{"formula": "orthorhombic Na2Li3FeO4", "sg": "Pnnm, #58", "xc": "r2SCAN+U and HSE06", "ε(0)": 9.9}
{"formula": "triclinic Fe9O10", "sg": "P-1, #2", "xc": "r2SCAN+U and HSE06", "ε(0)": 17.4}
{"formula": "Ag2IF·H2O", "sg": "P21", "xc": "r2SCAN and r2SCAN+rVV10", "ε(0)": 8.7}
{"formula": "orthorhombic Ag2CdGeS4", "sg": "Pna2_1, #33", "xc": "r2SCAN meta-GGA", "ε(0)": 9.2}
{"formula": "tetragonal BaLa2Cr2O7", "sg": "I4/mmm, #139", "xc": "r2SCAN+U and HSE06", "ε(0)": 20.8}
{"formula": "orthorhombic GeSb2Te4 (GST124)", "sg": "Pbam, #55", "xc": "r2SCAN and r2SCAN+rVV10", "ε(0)": 25.8}
{"formula": "tetragonal Li2CN2 (lithium cyanamide)", "sg": "I4/mmm, #139", "xc": "r2SCAN meta-GGA", "ε(0)": 5.0}
{"formula": "triclinic C4H12Cu3Mo2N2O10", "sg": "P-1, #2", "xc": "r2SCAN+U+rVV10 and HSE06", "ε(0)": 6.5}